Task: estimate the DFT (r2SCAN) result for Sn2Co2Ge (#191).
Answer: heat of formation 0.02 eV per atom

Q: What does DFT (r2SCAN) give for BaGe2NbN5 (#190)?
A: The density ρ is 5.51 g cm⁻³, the decomposition energy ΔE_d (compound minus competing phases) is 282 meV/atom, the cohesive energy of the solid is 4.89 eV per atom and the DOS at the Fermi level is 0.30 per eV per atom.

Task: estimate the r2SCAN+U+rVV10 result for Y2BiNiO6 (P1).
Answer: heat of formation -2.53 eV per atom

Q: What does DD-RSH-CAM give for AlVO4-type aluminum orthophosphate?
A: The calculated E_g is 10.27 eV.
As measured, AlPO4 (phase not stated) has an optical gap of 8.1 eV.